{"formula": "wurtzite CoO(0001) with 5.7 bridging OH per nm² (a model of cobalt's native oxide)", "case": "HfCl4 adsorbed on a full inhibitor layer of aniline (bound by aniline + OH* → C6H6N* + H2O; 3.6 per nm²), 1.40 nm² cell", "xc": "optB88-vdW//r²SCAN+rVV10", "remark": "not checked against measurements; includes a rearrangement of the surface; this method nearly closes the oxide's gap", "adsorption energy of the intact molecule, negative when bound [eV]": -2.56}
{"formula": "gaseous Si2", "case": "name: disilicon", "xc": "ωB97X-D3(BJ)", "Hirshfeld charge per Si atom [e]": 0.00, "Hirshfeld ρs per Si atom": 1}
{"formula": "isolated neutral Zr–Tc diatomic system", "case": "lowest electronic state found, head-on collision, by centre-of-mass energy", "xc": "scalar-relativistic CCSD(T)", "remark": "not checked against measurements", "closest-approach distance at 30 eV [Å]": 1.325, "closest-approach distance at 100 eV [Å]": 1.113, "closest-approach distance at 300 eV [Å]": 0.903, "closest-approach distance at 1000 eV [Å]": 0.666}
{"formula": "atomic Si adsorbed on Si-terminated PtSi(011) (axes b < a < c)", "xc": "RPBE//rev-vdW-DF2", "remark": "the same calculation in rev-vdW-DF2 missed its lab check", "formation energy (reference species: SiH₄(g), H₂(g)) [eV]": 0.24}
{"formula": "pristine W(110)", "case": "reaction Hf(NEtMe)4 → C12H31HfN4* + H* (by C-H scission; Hf(NEtMe)4 = tetrakis(ethylmethylamido)hafnium) at a full inhibitor layer of aniline (bound by aniline → C6H6N* + ½ H2; 2.0 per nm²), less one molecule per cell,, 1.48 nm² cell", "xc": "r²SCAN+rVV10", "remark": "an unconfirmed saddle", "d(C–H) of the reacting pair at the TS [Å]": 1.47, "d(H–W) of the reacting pair at the TS [Å]": 1.81, "d(C–W) of the reacting pair at the TS [Å]": 2.42}
{"formula": "gas-phase reaction ScCp2(SMe) → ScCp2 + SMe", "xc": "ωB97M-V//PBE0-D3(BJ)", "remark": "not checked against measurements", "BDE_298 [kJ/mol]": 339.8, "Gibbs free energy of reaction at 298 K and 1 bar [kJ/mol]": 285, "Gibbs free energy of reaction at 500 K and 1 bar [kJ/mol]": 249, "Gibbs free energy of reaction at 700 K and 1 bar [kJ/mol]": 212}
{"formula": "scandium-doped GaN, hexagonal BN-like polymorph with planarity enforced, 8.33% cation-site doping", "case": "clamped to the wurtzite phase's (0001) plane at +1% biaxial strain, one quasi-random Ga44Sc4N48 cell", "xc": "LDA", "remark": "not checked against measurements", "lattice constant a [Å]": 3.212, "c-axis lattice parameter [Å]": 4.866}
{"formula": "a-Al₂O₃ slab with 7.2 surface OH per nm²", "case": "reaction O-H* + MoO2Cl2 → O-MoO2Cl* + HCl at a full inhibitor layer of 1-octanethiol (bound by OctSH + OH* → C8H17S* + H2O; 4.5 per nm²), 1.11 nm² cell", "xc": "optB88-vdW//r²SCAN+rVV10", "remark": "not checked against measurements; one patch of a glass that a learned potential made; the separated products may be too high; the slab has a lower form", "ΔEr for non-interacting reactants going to non-interacting products [eV]": 0.79}
{"formula": "amorphous SiO2 with one OH group to six Si (modelled as Si36O75H6)", "case": "reaction Si-OH + H2O → Si-OH + H2O of one molecule with one Si-OH bond, at one 1.61 Å bond picked as typical, with the attacked Si bonded to 4 O, and the leaving O to 1 H and 1 Si at an angle of 127° to the bond", "xc": "r²SCAN+rVV10", "remark": "this method missed its lab check on reaction energies; the glass is a bond-switching model; an exchange, so it measures only a rearrangement of the glass", "reaction energy ΔE (from the isolated molecule and bare glass, byproduct released as gas, negative if favorable) [eV]": 0.00}
{"formula": "Mo", "sg": "Im-3m, cubic", "case": "isolated 1.18 nm thick (111) slab, 13 atomic layers, 300 K, current along [10-1]", "xc": "RPBE on rescaled r²SCAN geometries", "remark": "not checked against measurements", "width-normalized ballistic conductance at ΔEF = -0.2 eV [G₀/nm]": 9.64, "width-normalized ballistic conductance at ΔEF = -0.1 eV [G₀/nm]": 9.14, "width-normalized ballistic conductance at ΔEF = +0.1 eV [G₀/nm]": 6.98, "width-normalized ballistic conductance at ΔEF = +0.2 eV [G₀/nm]": 7.62}
{"formula": "amorphous HfO2 with 6.7 OH per nm²", "case": "reaction MoO2Cl2 → MoO2Cl* + Cl* at a full inhibitor layer of ethanol (bound by EtOH + OH* → C2H5O* + H2O; 5.9 per nm²), 1.19 nm² cell, gas at 10 Pa", "xc": "transition-state theory on HSE06-D3(BJ)//r²SCAN+rVV10", "remark": "not checked against measurements; one patch of a glass that a learned potential made; with estimated vibrations", "log10(k/s⁻¹) from the adsorbed state at 400 °C": 4.0}
{"formula": "GaMe3 adsorbed on Si0.5Ge0.5(100), with OH on each dimer's Si and H on its Ge, on alternate sides of the row", "case": "coverage 0.82 per nm², intact", "xc": "r²SCAN+rVV10", "remark": "not checked against measurements; one random arrangement of the alloy", "ΔE_ads (negative means binding) [eV]": -1.02}
{"formula": "gas-phase ion-pair formation e⁻ + Ti(OMe)2 → Ti(OMe)⁺ + OCH3⁻ + e⁻", "xc": "ωB97M-V//ωB97X-D3(BJ)", "remark": "not checked against measurements", "thermodynamic threshold energy at 0 K [eV]": 9.46}
{"formula": "the reaction Me-amd* → CH3CNCH3* + CH3N* on Al-terminated θ-CuAl2(001)", "case": "Me-amd: N,N'-dimethylacetamidinate", "xc": "harmonic transition-state theory on rev-vdW-DF2", "remark": "this method missed its lab check on barriers", "log10 kf(200 °C) in s⁻¹": 8.4, "log10 kf(300 °C) in s⁻¹": 9.1, "log10 kf(400 °C) in s⁻¹": 9.7, "log10 of the reverse rate constant in s⁻¹ at 300 °C, per site at unit coverages": 3.0}
{"formula": "a-Ga-Zn-O (cation ratio Ga:Zn = 1:1)", "case": "Zn atom (bonded to 4 O; 2.49 Å from the defect) at interstitial H (charge -1; as a hydroxyl; nearest metals Zn at 2.5 Å, Ga at 2.6 Å, Zn at 2.6 Å, Zn at 2.6 Å and Zn at 2.6 Å)", "xc": "LAK on r²SCAN geometries", "remark": "such values missed their lab check; a learned potential made the glass; it may ionize in a larger cell; metals trap two of the electrons, and in HSE06 such forms are almost never as stable as charge +1; includes a lasting rearrangement of the glass", "⁶⁷Zn quadrupolar coupling constant C_Q [MHz]": -15.8}
{"formula": "amorphous In-Zn oxide (In:Zn = 1:5)", "case": "O atom (bonded to 4 Zn; to 1 In and 3 Zn without the defect; 1.86 Å from the defect) at an O vacancy holding one H (charge +1; as H on metal; the missing O was bonded to 1 In and 4 Zn; nearest metals Zn at 1.8 Å, Zn at 2.2 Å, In at 2.2 Å, Zn at 2.6 Å and Zn at 2.7 Å)", "xc": "r²SCAN", "remark": "not checked against measurements; a learned potential made the glass; without the cell's charged background, about 0.2 eV higher per unit of positive charge; with the core hole its sign may differ", "initial-state chemical shift of the O 1s binding energy from its mean in the defect-free film [eV]": 0.01, "O 1s binding energy shift in the initial-state approximation, relative to the same atom without the defect [eV]": 0.29}
{"formula": "N_O in amorphous In-Ga oxide (In:Ga = 1:2)", "case": "at an O site originally bonded to Ga at 1.88 Å, Ga at 1.94 Å, Ga at 2.03 Å, Ga at 2.07 Å, Fermi level at the conduction band minimum, against ½N2 and ½O2", "xc": "DD-PBE0", "remark": "a learned potential made the glass; not checked against measurements, and a related check on crystals missed; a single hole may be bound too weakly; one site in one model", "formation energy in charge state 0 [eV]": 5.25}
{"formula": "wurtzite-structure ZnO with 8.33% of its cation sites occupied by Ca", "case": "stress-free, one quasi-random Zn44Ca4O48 cell", "xc": "HSE06 on r²SCAN+rVV10 geometries", "remark": "this method missed its lab check", "calculated energy gap (counting any defect levels) [eV]": 2.8}
{"formula": "InGaZnO₄ (amorphous, quench rate = 270 K/ps)", "case": "O atom (neighbours Zn at 1.88 Å (which has 4 O), Zn at 1.96 Å (4 O), Zn at 2.00 Å (3 O), Zn at 2.02 Å (4 O); 3.57 Å from the defect) at an O vacancy holding one H (charge -1; as H on metal; the missing O was bonded to 1 In, 1 Ga and 2 Zn; nearest metals Zn at 1.7 Å, Zn at 1.8 Å, Ga at 1.8 Å, In at 2.6 Å and Zn at 3.3 Å)", "xc": "HSE06 on r²SCAN geometries", "remark": "such values missed their lab check; a learned potential made the glass; it may ionize in a larger cell; metals trap two of the electrons, and in HSE06 such forms are almost never as stable as charge +1", "C_Q (e²qQ/h) of ¹⁷O [MHz]": 3.68, "EFG tensor asymmetry": 0.49}
{"formula": "LaRhIn₅", "sg": "P4/mmm, tetragonal", "case": "r2SCAN structure", "xc": "HSE06", "⟨vF⟩ [×10⁵ m/s]": 9.81}
{"formula": "Si", "case": "N-O pair (Nᵢ–Oᵢ), charge +1, Cs symmetry, local vibrational mode: the highest of 6", "xc": "RPBE at r²SCAN's lattice", "vibrational wavenumber in the harmonic approximation using a cell with 64 sites and a single k point [1/cm]": 981}
{"formula": "amorphous silicon oxycarbide with 9% C and no H (modelled as Si42C10O64)", "case": "reaction Si-C + H2 → Si-H + H-C of one molecule with one Si-C bond, at one 1.89 Å bond picked as typical, with the attacked Si bonded to 2 O and 2 C, and the leaving C to 4 Si at angles of 84°, 103° and 112° to the bond", "xc": "rev-vdW-DF2 on r²SCAN+rVV10 geometries", "remark": "not checked against measurements; the glass is a bond-switching model", "insertion energy of the intact molecule from the gas phase to a site beside the bond in the empty glass [eV]": 0.29}
{"formula": "amorphous Si3N4", "case": "one N2 molecule, at one cell's lowest site, centred 2.43 Å from the nearest atom of the undisturbed glass, closest contact N to Si 2.16 Å", "xc": "r²SCAN+rVV10", "remark": "not checked against measurements; a learned potential made the glass; for the intact gas, which may also react with the glass", "gas insertion energy E_ins (w.r.t. the free gas, negative for binding) [eV]": 1.26, "ZPE term in the dissolution energy [eV]": 0.08}
{"formula": "S-substitutional Te in freestanding ML 1T-PtS₂", "xc": "r²SCAN+rVV10", "preferred charge state when the Fermi level lies at the middle of the band gap [e]": 0.00}